Computed values

bare cubic TaN(100), distorted versus amorphous HfO2 with 6.7 OH per nm², initial uptake of MoO2Cl2 with no inhibitor, precursor at 10 Pa by transition-state theory on rev-vdW-DF2//r2SCAN+rVV10 (no better than guessing on published processes) (remark: this method missed its lab check on sticking probabilities; first steps on ideal surfaces, not a film's selectivity; one patch of a glass that a learned potential made; this approach missed its lab check on selectivity; uptake on TaN(100) may be too high) → log10 of the uptake rate on TaN(100) over that on HfO2 (250 °C) 0.0, log10 of the uptake rate on TaN(100) over that on HfO2 (400 °C) 0.1, log10 of the uptake rate on TaN(100) over that on HfO2 (550 °C) 0.4